Computed values

## K2ZnO2 (space group I4/mmm)
DFT (PBEsol) results
second-order elastic constant C33: 96.29 GPa
second-order elastic constant C44: 9.53 GPa
ν (Hill average): 0.304
longitudinal acoustic velocity (polycrystalline average): 4.254 km/s
polycrystalline shear wave velocity: 2.257 km/s
θ_D from elastic constants: 277.4 K

## In2Al4P5Sb (space group P3m1)
DFT (PBEsol) results
second-order elastic constant C33: 141.2 GPa
second-order elastic constant C44: 30.78 GPa
ν (Hill average): 0.286
Vickers hardness predicted by an empirical model: 5.432 GPa
longitudinal acoustic velocity (polycrystalline average): 5.745 km/s
polycrystalline shear wave velocity: 3.147 km/s

## CaCdO2 (space group P3121)
DFT (PBEsol) results
second-order elastic constant C33: 123.5 GPa
second-order elastic constant C44: 16.43 GPa
ν (Hill average): 0.396
longitudinal acoustic velocity (polycrystalline average): 5.013 km/s
polycrystalline shear wave velocity: 2.076 km/s
θ_D from elastic constants: 277.8 K

## CaCo3SnGe (space group P-6m2)
HSE06 hybrid DFT results
second-order elastic constant C33: 267.3 GPa
second-order elastic constant C44: 88.58 GPa
ν (Hill average): 0.257
longitudinal acoustic velocity (polycrystalline average): 5.519 km/s
polycrystalline shear wave velocity: 3.155 km/s
θ_D from elastic constants: 413.9 K

## CrTiWN3 (space group P3m1)
HSE06 hybrid DFT results
second-order elastic constant C33: 842.5 GPa
second-order elastic constant C44: 204.8 GPa
ν (Hill average): 0.219
longitudinal acoustic velocity (polycrystalline average): 8.305 km/s
polycrystalline shear wave velocity: 4.982 km/s
θ_D from elastic constants: 784.1 K

## AuIn2Cu2Sb (space group R-3m)
DFT (PBEsol) results
second-order elastic constant C33: 91.20 GPa
second-order elastic constant C44: 25.32 GPa
direction-averaged Drude plasma frequency: 6.804 eV
Drude plasma frequency for light polarized in the basal plane: 6.920 eV
c-axis unscreened plasma energy: 6.566 eV
mean ρ_0 × λ over crystal directions: 11.44 10⁻¹⁶ Ω m²

## RuCu2Al2 (space group P3m1)
DFT (PBEsol) results
second-order elastic constant C33: 266.1 GPa
second-order elastic constant C44: 41.45 GPa
ν (Hill average): 0.346
longitudinal acoustic velocity (polycrystalline average): 5.534 km/s
polycrystalline shear wave velocity: 2.688 km/s
θ_D from elastic constants: 371.3 K

## TiNbN (space group P4/nmm)
DFT (PBEsol) results
second-order elastic constant C33: 377.8 GPa
second-order elastic constant C44: 75.01 GPa
ν (Hill average): 0.338
longitudinal acoustic velocity (polycrystalline average): 7.114 km/s
polycrystalline shear wave velocity: 3.518 km/s
θ_D from elastic constants: 506.9 K

## ZrNb4 (space group R-3m)
HSE06 hybrid DFT results
second-order elastic constant C33: 190.6 GPa
second-order elastic constant C44: 47.38 GPa
ν (Hill average): 0.400
longitudinal acoustic velocity (polycrystalline average): 4.908 km/s
polycrystalline shear wave velocity: 2.002 km/s
θ_D from elastic constants: 254.0 K

## Hf4AuSiC2 (space group P-6m2)
DFT (PBEsol) results
second-order elastic constant C33: 307.6 GPa
second-order elastic constant C44: 69.61 GPa
ν (Hill average): 0.294
longitudinal acoustic velocity (polycrystalline average): 4.703 km/s
polycrystalline shear wave velocity: 2.542 km/s
θ_D from elastic constants: 338.1 K

## copper(I) tetrabromoaluminate (space group I-4)
SOGGA results
second-order elastic constant C33: 21.30 GPa
second-order elastic constant C44: 11.78 GPa
ν (Hill average): 0.182
longitudinal acoustic velocity (polycrystalline average): 2.142 km/s
polycrystalline shear wave velocity: 1.336 km/s
θ_D from elastic constants: 143.8 K

## Cu2CdPbTe4 (space group I-42m)
DFT (PBEsol) results
second-order elastic constant C33: 62.06 GPa
second-order elastic constant C44: 21.23 GPa
ν (Hill average): 0.352
longitudinal acoustic velocity (polycrystalline average): 3.244 km/s
polycrystalline shear wave velocity: 1.552 km/s
θ_D from elastic constants: 166.7 K

## Ti3Co2Ga3 (space group P-62m)
DFT (PBEsol) results
second-order elastic constant C33: 215.5 GPa
second-order elastic constant C44: 95.56 GPa
ν (Hill average): 0.277
longitudinal acoustic velocity (polycrystalline average): 6.081 km/s
polycrystalline shear wave velocity: 3.378 km/s
θ_D from elastic constants: 465.5 K

## Hf3ZrNb2N6 (space group P-6m2)
DFT (PBEsol) results
second-order elastic constant C33: 572.7 GPa
second-order elastic constant C44: 143.4 GPa
ν (Hill average): 0.257
longitudinal acoustic velocity (polycrystalline average): 6.837 km/s
polycrystalline shear wave velocity: 3.909 km/s
θ_D from elastic constants: 579.3 K

## YSc4 (space group I4/mmm)
r2SCAN meta-GGA results
second-order elastic constant C33: 54.35 GPa
second-order elastic constant C44: 29.82 GPa
ν (Hill average): 0.349
longitudinal acoustic velocity (polycrystalline average): 4.578 km/s
polycrystalline shear wave velocity: 2.206 km/s
θ_D from elastic constants: 247.4 K

## LaCoGa5 (space group P4/mmm)
DFT (PBEsol) results
second-order elastic constant C33: 171.4 GPa
second-order elastic constant C44: 52.08 GPa
ν (Hill average): 0.239
longitudinal acoustic velocity (polycrystalline average): 4.777 km/s
polycrystalline shear wave velocity: 2.799 km/s
θ_D from elastic constants: 352.3 K

## ZnPtNi2N (space group P4/mmm)
r2SCAN meta-GGA results
second-order elastic constant C33: 230.6 GPa
second-order elastic constant C44: 49.57 GPa
highest Gamma-point phonon wavenumber of the calculated cell: 575.9 cm^-1
ν (Hill average): 0.363
longitudinal acoustic velocity (polycrystalline average): 5.040 km/s
polycrystalline shear wave velocity: 2.337 km/s

## chalcopyrite BeSiAs2
r2SCAN meta-GGA results
second-order elastic constant C33: 149.3 GPa
second-order elastic constant C44: 77.74 GPa
ν (Hill average): 0.198
longitudinal acoustic velocity (polycrystalline average): 6.430 km/s
polycrystalline shear wave velocity: 3.947 km/s
θ_D from elastic constants: 486.3 K

## Sn2TeSe6 (space group P-31m)
HSE06+D3(BJ) results
second-order elastic constant C33: 39.15 GPa
second-order elastic constant C44: 14.39 GPa
highest Gamma-point phonon wavenumber of the calculated cell: 256.8 cm^-1
ν (Hill average): 0.269

## NbPt6Ga (space group P4/mmm)
DFT (PBEsol) results
second-order elastic constant C33: 350.9 GPa
second-order elastic constant C44: 110.0 GPa
ν (Hill average): 0.335
longitudinal acoustic velocity (polycrystalline average): 4.589 km/s
polycrystalline shear wave velocity: 2.285 km/s
θ_D from elastic constants: 308.8 K

## ordered Mg1.5Zn0.5In (space group P4/mmm)
DFT (PBEsol) results
second-order elastic constant C33: 74.41 GPa
second-order elastic constant C44: 12.52 GPa
direction-averaged Drude plasma frequency: 9.374 eV
Drude plasma frequency for light polarized in the basal plane: 9.551 eV
c-axis unscreened plasma energy: 9.009 eV
mean ρ_0 × λ over crystal directions: 7.778 10⁻¹⁶ Ω m²

## Y3Zn2Si (space group P4/mmm)
DFT (PBEsol) results
second-order elastic constant C33: 105.2 GPa
second-order elastic constant C44: 41.78 GPa
ν (Hill average): 0.316
longitudinal acoustic velocity (polycrystalline average): 4.524 km/s
polycrystalline shear wave velocity: 2.345 km/s
θ_D from elastic constants: 281.2 K

## Sc3Pt2 (space group P-3m1)
DFT (PBEsol) results
second-order elastic constant C33: 178.8 GPa
second-order elastic constant C44: 56.43 GPa
direction-averaged Drude plasma frequency: 3.843 eV
Drude plasma frequency for light polarized in the basal plane: 3.704 eV
c-axis unscreened plasma energy: 4.107 eV
mean ρ_0 × λ over crystal directions: 16.31 10⁻¹⁶ Ω m²

## ScRhCuSi2 (space group I-4m2)
DFT (PBEsol) results
second-order elastic constant C33: 250.6 GPa
second-order elastic constant C44: 65.84 GPa
direction-averaged Drude plasma frequency: 4.696 eV
Drude plasma frequency for light polarized in the basal plane: 3.986 eV
c-axis unscreened plasma energy: 5.864 eV
mean ρ_0 × λ over crystal directions: 10.59 10⁻¹⁶ Ω m²

## MgV2Rh3 (space group P4/mmm)
DFT (PBEsol) results
second-order elastic constant C33: 238.2 GPa
second-order elastic constant C44: 101.4 GPa
direction-averaged Drude plasma frequency: 5.057 eV
Drude plasma frequency for light polarized in the basal plane: 5.442 eV
c-axis unscreened plasma energy: 4.180 eV
mean ρ_0 × λ over crystal directions: 7.587 10⁻¹⁶ Ω m²

## NaScPb2O6 (space group R3)
DFT (PBEsol) results
second-order elastic constant C33: 154.7 GPa
second-order elastic constant C44: 50.49 GPa
ν (Hill average): 0.304
longitudinal acoustic velocity (polycrystalline average): 4.948 km/s
polycrystalline shear wave velocity: 2.627 km/s
θ_D from elastic constants: 368.8 K

## PbGe7 (space group R3)
DFT (PBEsol) results
second-order elastic constant C33: 111.0 GPa
second-order elastic constant C44: 30.64 GPa
ν (Hill average): 0.254
longitudinal acoustic velocity (polycrystalline average): 3.666 km/s
polycrystalline shear wave velocity: 2.106 km/s
θ_D from elastic constants: 246.9 K

## scheelite-type yttrium orthovanadate
DFT (PBEsol) results
second-order elastic constant C33: 222.0 GPa
second-order elastic constant C44: 58.33 GPa
ν (Hill average): 0.326
longitudinal acoustic velocity (polycrystalline average): 6.959 km/s
polycrystalline shear wave velocity: 3.535 km/s
θ_D from elastic constants: 520.6 K
experiment: YVO4 (I41/amd): Poisson's ratio 0.33 (single crystal, Nd-doped)

## ZnPd5As (space group P4/mmm)
DFT (PBEsol) results
second-order elastic constant C33: 230.3 GPa
second-order elastic constant C44: 76.60 GPa
ν (Hill average): 0.344
longitudinal acoustic velocity (polycrystalline average): 4.934 km/s
polycrystalline shear wave velocity: 2.405 km/s
θ_D from elastic constants: 325.9 K

## Sc3Pd2Zn (space group P4/mmm)
HSE06 hybrid DFT results
second-order elastic constant C33: 150.4 GPa
second-order elastic constant C44: 45.33 GPa
ν (Hill average): 0.304
longitudinal acoustic velocity (polycrystalline average): 5.033 km/s
polycrystalline shear wave velocity: 2.672 km/s
θ_D from elastic constants: 337.4 K

## LiScPb2O6 (space group R3)
DFT (PBEsol) results
second-order elastic constant C33: 152.2 GPa
second-order elastic constant C44: 51.65 GPa
ν (Hill average): 0.285
longitudinal acoustic velocity (polycrystalline average): 4.816 km/s
polycrystalline shear wave velocity: 2.641 km/s
θ_D from elastic constants: 377.4 K

## LiCaYF6 (space group P3)
DFT (PBEsol) results
second-order elastic constant C33: 164.7 GPa
second-order elastic constant C44: 56.50 GPa
ν (Hill average): 0.286
longitudinal acoustic velocity (polycrystalline average): 5.860 km/s
polycrystalline shear wave velocity: 3.209 km/s
θ_D from elastic constants: 474.7 K